First-principles data

When the reaction MoBr5⁺(g) → MoBr4(g) + Br⁺(g) is calculated with ωB97M-V//ωB97X-D3(BJ) (remark: not checked against measurements; unsure, as CCSD(T) disagrees; a ground state's spin is unsure), the 0 K dissociation energy is 3.57 eV.